Computed values

According to HSEsol, CaAu5GaGe (Imm2) (remark: doubtful: it includes the strain energy of another functional's geometry) has a ΔE_mix vs. Immm CaAu5Ga2 and Immm CaAu5Ge2 of -0.284 meV atom⁻¹.